Computed values

At the r2SCAN+rVV10 level, the (0001) surface of CuGeSbTe (R3m) shows a surface formation energy of 0.43 J/m2.
According to r2SCAN+D4, the (010) surface of HfGeTe₄ (Cmc2₁) has a surface formation energy of 0.15 J/m2.
At the r2SCAN level, the (105) surface of ThRu₂Si₂ (thorium ruthenium silicide) (I4/mmm) shows a surface formation energy of 1.88 J/m2.
According to r2SCAN, the (321) surface of Mg₁₆TeS₁₅ (I4̄3m) (remark: perhaps lowered by a distortion) has a surface formation energy of 0.90 J/m2.
At the r2SCAN level, the (111) surface of Sc16Ge7SbSe32 (P-43m) shows a surface formation energy of 0.46 J/m2.
According to r2SCAN+rVV10, the (0001) surface of HfZr₂N (hafnium zirconium nitride) (P6₃/mmc) has a surface formation energy of 2.23 J/m2.
According to r2SCAN, the (111̄) surface of InOsO₄ (indium osmium oxide) (P2₁/c) has a surface formation energy of 1.12 J/m2.
At the r2SCAN level, the (010) surface of Pd₅TlSb₃ (palladium thallium antimonide) (Cmcm) shows a surface formation energy of 0.70 J/m2.
According to r2SCAN, the (110) surface of Sr₃Al₂O₆ (tristrontium aluminate) (P1) has a surface formation energy of 1.02 J/m2.
According to r2SCAN, the (100) surface of SrMo₂O₁₁Se₂ (P1̄) has a surface formation energy of 0.07 J/m2.
At the r2SCAN level, the (131) surface of Mg₂Na₃SbO₆ (C2/m) shows a surface formation energy of 0.95 J/m2.
At the r2SCAN+rVV10 level, the (001) surface of SrY₂O₄ (strontium yttrate) (Pnma) shows a surface formation energy of 1.18 J/m2.